Calculated properties

formula & space group & theory & formation energy [eV atom⁻¹] \\
\hline
rhombohedral CsLiIn$_{2}$Br$_{8}$ & R32 & r²SCAN+rVV10 & -1.27 \\